Formula, Symmetry, Case, Functional, Remark, Result
Si₂₇C₁₈O₄₅H₅₄ model of organosilicate glass (SiCOH) with a methyl-to-silicon ratio of 2:3, -, "one H2 molecule, transition-state geometry, bottleneck of one simulation cell, centered 2.01 Å from the nearest atom of the unperturbed host, shortest guest–host contact 2.38 Å (H···H)", r²SCAN+rVV10, "the glass is a bond-switching model; the top is approximate, as no saddle converged", harmonic wavenumber of the guest with the glass held still (highest mode) 4390 cm-1; harmonic wavenumber of the guest with the glass held still (2nd highest mode) 420 cm-1; harmonic wavenumber of the guest with the glass held still (3rd highest mode) 210 cm-1; harmonic wavenumber of the guest with the glass held still (4th highest mode) 170 cm-1
gaseous AlCl3(AsH3), -, name: (arsine)trichloroaluminium, r²SCAN-D4//ωB97X-D3(BJ), not checked against measurements, vertical ionization energy 10.30 eV; adiabatic electron affinity 1.12 eV; anion vertical detachment energy 2.46 eV
"N substituting for O, with extra H, close to the interface of amorphous Al₂O₃ with bixbyite-type In₂O₃(001)", -, "0.1 Å inside the bixbyite In₂O₃ layer, measured from interface 1", HSE06, one site in one model; not checked against measurements, binding energy (positive if bound) relative to interstitial H 7.3 Å into the bixbyite In2O3 (Fermi level at the CBM of bixbyite In2O3) 1.76 eV
chd adsorbed on Ir(111) precovered with 11.6 F per nm², -, "1.03 nm² cell, chd: 1,3-cyclohexadiene", r²SCAN+rVV10//rev-vdW-DF2, the same calculation in rev-vdW-DF2 missed its lab check on clean surfaces, adsorption energy (negative if bound) -3.78 eV; change in adsorption energy from the clean surface (positive if weaker) -0.82 eV
NiCp2 adsorbed on Ni/Si-terminated NiSi(111) precovered with 2.6 H per nm², -, 1.54 nm² cell, r²SCAN+rVV10//rev-vdW-DF2, the same calculation in rev-vdW-DF2 missed its lab check on clean surfaces, adsorption energy (negative if bound) -1.37 eV; change in adsorption energy from the clean surface (positive if weaker) 0.40 eV
MoHCp adsorbed on Mo(111), -, -, rev-vdW-DF2, -, net Bader charge on the adsorbate -0.37 e; work function change on adsorption (one adsorbate per 1.2 nm²) -0.40 eV; highest harmonic wavenumber of the adsorbate 3156 cm-1
gas-phase reaction AlMe2(OAc) → AlMe2 + OAc, -, -, ωB97M(2)//PBE0-D3(BJ), not checked against measurements, bond dissociation enthalpy at 298 K 589.6 kJ/mol
rupture of the Si–O linkage of Si(OSiH₃)(OH)₂-OSiH₃ (a molecular model of SiO₂) on attack by HF together with CH3COOH in water, -, "3 additional explicit water molecules, 1 M preassociated etchant, associative pathway", LC-ωPBE-D3(BJ)/SMD//B3LYP-D4, this method missed its lab check, "Gibbs energy barrier at 25 °C (largest rise from the reactants or any minimum reached first) 58.1 kJ/mol; log10 of the Eyring rate per bond in s⁻¹ (25 °C, 1 mol/L of preassociated etchant) 2.6"
clean NiAl(110), -, "C atom (bonded to 3 H and N; one of 4 alike) of intact adsorbed SiMe2(NMe2)2, adsorbate coverage of 1.08 per nm²", RPBE ΔSCF on r²SCAN+rVV10 geometries, "its lab check passed, but had no case like this; the hole is probably overscreened in this small cell", "core-level C 1s binding energy (from the Fermi level, calibrated to one measured line) 286.10 eV"
L12 scandium trialuminide, Pm-3m, substitutional Ni impurity at the Al site, r2SCAN, not checked against measurements, lowest principal value of the elastic dipole (positive if it expands the crystal) -4.7 eV; middle principal value of the elastic dipole (positive if it expands the crystal) -2.7 eV; highest principal value of the elastic dipole (positive if it expands the crystal) -2.7 eV
tetragonal STO, I4/mcm, "substitutional Y impurity at the Ti site, q = -1", r2SCAN, such values missed their lab check, initial-state O 1s binding-energy shift from the perfect crystal (mean over 6 atoms 2.1 Å from the defect's centre) -0.22 eV
Cu₄Zr₃Si₆, I4/mmm, relaxed using the r2SCAN functional, r2SCAN, -, mean Fermi velocity 6.17 ×10⁵ m/s
4H-silicon carbide, P6₃mc, "H–N complex (Hᵢ–N_C), 4H host, nearly Cs-symmetric S = 1/2 center at the carbon k site, net charge +1", HSE06, this charge is never the stable one, net spin on all the C atoms 0.35 electrons; net spin on all the H atoms 0.46 electrons; net spin on all the N atoms 0.02 electrons; net spin on all the Si atoms 0.17 electrons
Si(001)-2x1 with a chemisorbed H layer, -, "band of the rock of SiH2 bonded to two Si (the lower in wavenumber of 2 such; one mode per cell) at the reacting site before the step H* + H* → H2(g) (with one atom from each of two neighbouring top atoms that aren't dimerised (SiH-H and SiH-H); each site atom also has an outer H), A_cell = 2.4 nm²", PBEsol, "less sure, as it couples to atoms that were held", harmonic wavenumber 356 cm-1
tetragonal (P42/nmc) Hf0.5Zr0.5O2 with Zn on 3.12% of the cation sites and compensating vacancies on 1.56% of the O sites, -, "stress-free, one quasi-random Zr16Hf15ZnO63 cell", LDA, not checked against measurements, mean optical permittivity 5.36
gaseous SbH3, -, name: antimony trihydride, ωB97X-D3(BJ), -, Hirshfeld charge on the Sb atom 0.16 e; Hirshfeld charge on each H atom -0.05 e
SiCl₃N(C(CH₃)(NCH(CH₃)₂))(CH(CH₃)₂)* on Co/Si-terminated CoSi₂(110), -, -, optB88-vdW//rev-vdW-DF2, "the same calculation in rev-vdW-DF2 missed its lab check on binding energies; a lower, chelated state may have been missed", harmonic free energy of adsorption at 10 Pa (200 °C) 0.70 eV; harmonic free energy of adsorption at 10 Pa (300 °C) 0.99 eV; harmonic free energy of adsorption at 10 Pa (400 °C) 1.28 eV
gas-phase reaction AsMe2(hmds) → AsMe2 + hmds, -, hmds: bis(trimethylsilyl)amido, ωB97M-V//PBE0-D3(BJ), not checked against measurements, bond dissociation enthalpy at 298 K 292.0 kJ/mol; Gibbs energy of reaction at 298 K and 1 bar 227 kJ/mol; Gibbs energy of reaction at 500 K and 1 bar 183 kJ/mol; Gibbs energy of reaction at 700 K and 1 bar 140 kJ/mol
the gas-phase dissociative electron attachment e⁻ + AlH3(NH3) → AlH3⁻ + NH3, -, -, ωB97M-V//ωB97X-D3(BJ), not checked against measurements, thermochemical threshold energy at 0 K 0.86 eV
B + Ba system (two neutral atoms in free space), -, "unrestricted formalism, lowest electronic state obtained", scalar-relativistic r²SCAN, -, net number of unpaired spins (0.45 Å apart) 1; net number of unpaired spins (0.5 Å apart) 1; net number of unpaired spins (0.6 Å apart) 1; net number of unpaired spins (0.7 Å apart) 1; net number of unpaired spins (0.8 Å apart) 1; net number of unpaired spins (0.9 Å apart) 1
Cu, Fm-3m, "randomly placed interstitial N atoms, 12.0 per 100 lattice sites, atoms at rest, averaged over directions", PBEsol + Kubo-Greenwood, not checked against measurements, residual resistivity 129 μΩ cm; residual resistivity per defect concentration 11 μΩ cm per % of sites
amorphous phase of In-Ga-Zn-O with 3:1:1 cation stoichiometry, -, "O atom (bonded to 2 In and 2 Ga; to 1 In and 2 Ga without the defect; 3.44 Å from the defect) at an O vacancy (charge +2; the missing O was bonded to 2 In and 2 Zn; nearest metals Zn at 2.2 Å, In at 2.4 Å, In at 2.5 Å, Zn at 2.7 Å and Ga at 3.4 Å)", HSE06 on r²SCAN geometries, such values missed their lab check; a learned potential made the glass, quadrupole coupling C_Q of ¹⁷O 2.67 MHz
gas-phase dissociative electron attachment e⁻ + Au(CNMe) → Au + CNMe⁻ (as loosely held pieces), -, CNMe: methyl isocyanide, PBE0-D3(BJ)//ωB97X-D3(BJ), not checked against measurements, thermochemical threshold energy at 0 K 1.37 eV
gaseous YH2(OH), -, name: dihydrido(hydroxo)yttrium, ωB97M-V without VV10//ωB97X-D3(BJ), -, dipole moment 2.34 D
crystalline C₁₈H₄₀Cl₂N₂Si₄, -, "molecular crystal, SG P21/c, 2 f.u./primitive cell", r²SCAN+rVV10//rev-vdW-DF2, the same calculation in rev-vdW-DF2 missed its lab check on differences between like compounds, static sublimation energy (no vibrations) 137.6 kJ/mol; sublimation enthalpy at 298 K (estimated as the static energy minus 2RT) 132.6 kJ/mol
"TiN(111) terminated by a full O overlayer where the next N plane would sit, with one H per three O", -, "reaction pyridine → C5H4N* + H* (by C-H scission), in-plane cell area 0.93 nm², pressure of the gas 10 Pa", transition-state theory on rev-vdW-DF2//r²SCAN+rVV10, "this method missed its lab check on sticking probabilities; from a constrained structure, not a true saddle; with estimated vibrations", "log10 of the net rate per site in s⁻¹, ignoring competing reactions (150 °C) -34.5; log10 of the net rate per site in s⁻¹, ignoring competing reactions (250 °C) -27.9; log10 of the net rate per site in s⁻¹, ignoring competing reactions (350 °C) -23.4; log10 of the net rate per site in s⁻¹, ignoring competing reactions (450 °C) -20.5"
the gas-phase dissociative ionization e⁻ + Mo(NtBu)F2 → MoF2⁺ + NtBu + 2 e⁻, -, -, PBE0-D3(BJ)//ωB97X-D3(BJ), not checked against measurements, thermochemical threshold energy at 0 K 13.55 eV
Nb(CH3)Cl adsorbed on Si-terminated NbSi2(10-12), -, -, rev-vdW-DF2, -, shortest bond from adsorbate Nb to surface Si 2.58 Å; shortest bond from adsorbate Nb to surface Nb 2.99 Å; shortest bond from adsorbate C to surface Nb 2.60 Å; shortest bond from adsorbate H to surface Nb 2.23 Å; Nb-C bond length within the adsorbate 2.25 Å; longest C-H bond length within the adsorbate 1.13 Å
"P at the [1-100](11-24) STGB in hcp Ru (tilt axis [1-100], boundary plane (11-24))", -, solute coverage of one atom per 0.65 nm², RPBE, the same calculation in r2SCAN missed its lab check, segregation energy from a substitutional site in bulk Ru (negative if bound) (most stable site) -2.13 eV
O + Ga system (two neutral atoms in free space), -, "lowest state found, V(r)/(Z_1Z_2e²/4πε_0r)", scalar-relativistic r²SCAN, not checked against measurements, screening function (0.4 Å apart) 0.107; screening function (0.45 Å apart) 0.0845; screening function (0.5 Å apart) 0.0675; screening function (0.6 Å apart) 0.0447; screening function (0.7 Å apart) 0.0306; screening function (0.8 Å apart) 0.0211
crystalline Cr(CO)₆, -, "crystal of discrete molecules packed in Pnma, primitive cell of 4 f.u.", rev-vdW-DF2, this method missed its lab check on differences between like compounds; this functional's sublimation energies depend on the pseudopotentials, static sublimation energy (no vibrations) 71.6 kJ/mol; sublimation enthalpy at 298 K 66.8 kJ/mol; energy to separate the crystal into unrelaxed molecules 71.8 kJ/mol; energy change of a free molecule on relaxing from its shape in the crystal -0.2 kJ/mol
anatase polymorph of TiO₂ doped substitutionally with 1 Al (for Ti) and interstitially with 1 Li per 8 formula units, -, "lowest-energy config. found, stress σ = 0, s.g. P222, ideal anatase axes a ≤ b", LDA, the same calculation in PBEsol on the r2SCAN+rVV10 structure missed its lab check, optical permittivity along a 6.35; optical permittivity along b 6.35; optical permittivity along c 5.80